formula & symmetry & system & functional & remark & result \\
\hline
Hg2Zn3Se5 & R3m & - & DFT (PBEsol) & without LO-TO splitting & highest phonon wavenumber at q = 0 (without LO–TO splitting) 228 1/cm \\
La₃AlO & Pm3̄m & - & TPSS & - & electronic DOS in a window of about ±0.4 eV centered on the Fermi energy 0.685 states/eV per atom \\
NaIn2GaI4 & P2/m & -1.5% uniaxial strain along [001] & TPSSh & - & calculated bandgap energy 1.92 eV \\
In₂GaAlSb₃P & Cm & - & DFT (PBEsol) & - & transverse sound velocity vt of the polycrystalline aggregate 2.288 km/s; Debye temperature derived from elastic moduli 246.3 K \\
NaCd2InSeS3 & Cm & - & hybrid DFT (HSE06) & - & calculated bandgap energy 2.35 eV \\
InGa2P2Sb & Imm2 & - & DFT-LDA & - & Debye temperature derived from elastic moduli 307.9 K \\
Lu₃ScC₂F₄ & Cm & - & rVV10 & - & enthalpy of formation -2.47 eV/atom \\
LaFBr₂ & P6₃/mmc & -1.5% strain applied along the [112̄0] axis & PBEsol+D3(BJ) & doubtful: it relaxed to a cell whose proportions differ from the given one's by over 8% & lowest zone-center optical phonon frequency (negative if imaginary) 33.20 1/cm \\
Sc2InAl3N6 & Pm & - & hybrid DFT (HSE06) & - & ω_max(Γ) of the simulation cell 748.7 1/cm \\
YRhAuAg & Pmmm & - & MACE-MPA-0 (machine-learned potential) & - & lowest zone-center optical phonon frequency (negative if imaginary) 90.94 1/cm \\
MgMnPt₂ & Pmmm & at 3 GPa & LDA (VWN) & - & calculated bandgap energy 0.00 eV \\
ScGaN2 & Cm & -2% uniaxial strain along [010] & DFT (r2SCAN) & without LO-TO splitting & highest phonon wavenumber at q = 0 (without LO–TO splitting) 708 1/cm \\